Calculated properties

At the vdW-DF level, CoNi6(100) surface [C2/m, monoclinic] (film thickness 5.0 Å) shows an electronic density of states near the Fermi level (within about 0.2 eV) of 1.472 states/eV per atom, a spin polarisation of the electronic states near the Fermi level of -77.13 % and a largest single-site spin moment (m_max) of 1.666 μB.
According to PBE, substitutional B on the P site (site 1 of 2) in dimanganese phosphide (Mn2P) [P-62m, hexagonal] (11.1% B-doped) has a cell parameter a of 6.028 Å, a unit-cell parameter c of 3.240 Å, an average distance from the dopant site to its 9 nearest neighbors of 2.285 Å and a relative change in mean atomic volume of -2.002 %.
According to r2SCAN, AgCuIn6(110) surface [C2/m, monoclinic] (film thickness 7.8 Å) (remark: doubtful: it includes the strain energy of another functional's geometry) has a surface energy per unit area of 0.45 J m-2.
According to LDA, substitutional As on the S site (site 5 of 8) in Ti2WMoS8 [P3m1, trigonal] (1-in-24 replacement) has an electronic density of states near the Fermi level (within about 0.4 eV) of 0.339 states/eV per atom.